Calculated properties

rSCAN predicts that Tl3AsS3 (R3m, No. 160) (+2% isotropic strain within the (11-20) plane) has a hole mass (harmonic mean over directions) of 0.498 m_e.

DFT (PBEsol) predicts that LiAg7O4 (R-3m, No. 166) has a hole mass (harmonic mean over directions) of 0.445 m_e.

DFT (PBEsol) gives BAl2P2As (Imm2, No. 44) a hole mass (harmonic mean over directions) of 0.275 m_e, a shear modulus (Hill average) of 58.80 GPa, a Young's modulus (Hill average) of 147.1 GPa, a Poisson's ratio (Hill average) of 0.251 and a Vickers hardness (empirical estimate) of 8.878 GPa.

r2SCAN meta-GGA predicts that defect chalcopyrite mercury gallium selenide has a hole mass (harmonic mean over directions) of 0.294 m_e.

DFT-LDA predicts that YScGaN3 (Imm2, No. 44) has a hole mass (harmonic mean over directions) of 0.508 m_e.

DFT (PBE) gives chromium trioxide (Ama2, No. 40) (remark: doubtful) a hole mass (harmonic mean over directions) of 2.554 m_e.

PBE+D3 predicts that a sheet of SiPH6F has a hole mass (harmonic mean over directions) of 3.462 m_e.

DFT (PBE) predicts that ordered Mg0.5Zn0.5SiO3 (R3, No. 146) (remark: doubtful) has a hole mass (harmonic mean over directions) of 2.453 m_e.

DFT (PBE) gives ordered PbS0.2Te0.8 (I4/mmm, No. 139) (under an applied pressure of 0.5 GPa) a hole mass (harmonic mean over directions) of 0.137 m_e.

DFT-LDA gives BiSbSTe2 (R3m, No. 160) (-1.2% isotropic strain within the (0001) plane) a hole mass (harmonic mean over directions) of 0.202 m_e.

DFT (PBE) predicts that ScGaAlN3 (I4mm, No. 107) has a hole mass (harmonic mean over directions) of 0.327 m_e.

mBJ+SOC predicts that YSeH (P-6m2) (+1% biaxial strain in the (0001) plane) has a hole mass (harmonic mean over directions) of 0.299 m_e.

DFT (PBEsol) predicts that La2BiAlO6 (I4/m, No. 87) has a hole mass (harmonic mean over directions) of 2.785 m_e.

DFT (PBEsol) gives ordered Sc0.5Al0.5N (Cm, No. 8) a hole mass (harmonic mean over directions) of 1.129 m_e.

RPBE predicts that rock salt sodium bromide (Fm-3m, No. 225) (under an applied pressure of 3 GPa) has a hole mass (harmonic mean over directions) of 1.041 m_e.

DFT (PBE) predicts that ordered SrZr0.5Hf0.5O3 (Pmm2, No. 25) (remark: doubtful) has a hole mass (harmonic mean over directions) of 1.354 m_e.